Pr<sub>5</sub>C<sub>2</sub>Br<sub>8</sub> (P-1) by r2SCAN+rVV10 -> mean electron effective mass 2.50 electron masses
Cu<sub>2</sub>FeO<sub>4</sub> (Imma) by r2SCAN+U -> bulk over shear modulus 2.76, longitudinal sound speed 6.74 km/s, transverse sound speed 3.33 km/s, mean sound speed 3.74 km/s, Debye temperature 513 K, minimum lattice thermal conductivity 1.6 W/(m K)
La<sub>5</sub>Ir<sub>3</sub>Ga<sub>2</sub> (I2<sub>1</sub>3) by r2SCAN -> interband ε2 (3 eV) 17, interband ε2 (5 eV) 11
Al<sub>2</sub>VBr<sub>8</sub> (C2/c) by r2SCAN+U+rVV10 -> nearest neighbours (Al–Br) 2.26 Å, nearest neighbours (V–Br) 2.65 Å
C<sub>12</sub>H<sub>10</sub>CdCl<sub>2</sub>N<sub>6</sub>S<sub>2</sub> (P2/c) by HSE06 -> calculated band gap 1.1 eV
SrSc<sub>2</sub>Pt<sub>9</sub> (R-3m) by r2SCAN -> calculated band gap with spin-orbit coupling 0.00 eV
Ba<sub>3</sub>Cr<sub>2</sub>ZrO<sub>9</sub> (C2) by r2SCAN+U -> electrons per atom (filled shells, Ba 5p) 5.9, band centre from the valence band top (filled shells, Ba 5p) -10.52 eV, electrons per atom (filled shells, Cr 3d) 4.0, band centre from the valence band top (filled shells, Cr 3d) -3.07 eV, electrons per atom (filled shells, Zr 4d) 1.9, band centre from the valence band top (filled shells, Zr 4d) -3.39 eV
MgIr2Ga (Fm-3m) by r2SCAN -> wavelength (dip in reflectance) 710 nm, reflectance (dip in reflectance) 37 %
paracostibite CoSbS by r2SCAN -> electron density of states mass 2.6 m_e, effective density of conduction states at 300 K 1.1e+20 per cm³, distance to the next conduction band 0.00 eV, hole mass 1.4 m_e, hole density of states mass 3.8 m_e, effective density of valence states at 300 K 1.9e+20 per cm³
Bi<sub>2</sub>MgPtO<sub>6</sub> (P2<sub>1</sub>/c) by r2SCAN -> mean Bader basin volume (Bi) 17.4 Å³, mean Bader basin volume (Mg) 4.7 Å³, mean Bader basin volume (Pt) 12.2 Å³, mean Bader basin volume (O) 12.3 Å³
Li<sub>3</sub>Tl<sub>3</sub>MgCl<sub>8</sub> (R-3m) by r2SCAN+rVV10 -> hole mass (in the ab plane) 2.8 m_e, hole mass (along c) 0.35 m_e
SrBiCuSe<sub>3</sub> (P2<sub>1</sub>/m) by r2SCAN+rVV10 -> formation energy -1.0 eV per atom
Nb2WGa2 (P4/mbm) by r2SCAN -> states at the Fermi level 0.31 per eV per atom
Ba2Ge5Si3O18 (P-6) by r2SCAN with spin–orbit coupling -> valence spin splitting 1 meV, conduction spin splitting 0.00 meV
C<sub>15</sub>H<sub>18</sub>O<sub>5</sub> (P2<sub>1</sub>) by r2SCAN+rVV10 -> mean Bader charge (C) 0.27 e, mean Bader charge (H) 0.11 e, mean Bader charge (O) -1.19 e
CaFeAl<sub>9</sub> (P6<sub>3</sub>/mmc) by r2SCAN -> formation energy -0.2 eV per atom
YSc<sub>2</sub>GaO (P4/mmm) by r2SCAN -> width of hyperbolic range 0.00 eV, mean interband ε2 from 800 to 2500 nm 15
Pd<sub>2</sub>PtAl (Fmmm) by r2SCAN -> volume 15 Å³ per atom
CuCrTiSe<sub>4</sub> (Imma) by r2SCAN -> bulk modulus 80 GPa
NaClO<sub>4</sub>·H<sub>2</sub>O (C2/c) by r2SCAN shifted to the HSE06 gap -> onset of direct absorption at 1 per μm 8.43 eV, calculated onset above band gap 0.85 eV, onset of direct absorption at 10 per μm 9.41 eV, direct absorption at 589 nm 0.00 per μm, efficiency of an ideal solar cell 0.5 μm thick by direct absorption 0.0 %
Li<sub>5</sub>VCl<sub>8</sub> (Cmmm) by r2SCAN+U -> electrons per atom (filled shells, V 3d) 3.4, band centre from the valence band top (filled shells, V 3d) -1.64 eV, electrons per atom (filled shells, Cl 3p) 5.6, band centre from the valence band top (filled shells, Cl 3p) -2.16 eV
Lu<sub>2</sub>Co<sub>17</sub> (P6<sub>3</sub>/mmc) by r2SCAN -> net magnetic moment 1.5 μB per atom [measured: saturation moment per atom 1.44 μB (Th2Ni17 type, 4.2 K)]
C13H9ClF5N (Pc) by r2SCAN+rVV10 shifted to the HSE06 gap -> refractive index at long wavelengths 1.67, electronic permittivity 2.79, refractive index at 589 nm 1.70, birefringence at long wavelengths 0.164, birefringence at 589 nm 0.182, Abbe number 29
PaPuGa<sub>6</sub> (P-6m2) by r2SCAN -> interband ε2 (0.5 eV) 78, interband ε2 (0.75 eV) 56, interband ε2 (1 eV) 47, interband ε2 (1.25 eV) 41, interband ε2 (1.5 eV) 36, interband ε2 (2 eV) 27